Computed values

the study of doping limits (r2SCAN, against HSE06's band edges) run on Cd2Sn2AsP3 [C2] finished: n-type Fermi-level pinning position below the conduction band edge = -0.49 eV, p-type pinning level E_pin − E_VBM = 0.11 eV, min(n-type doping limit below CBM, p-type doping limit above VBM) = -0.49 eV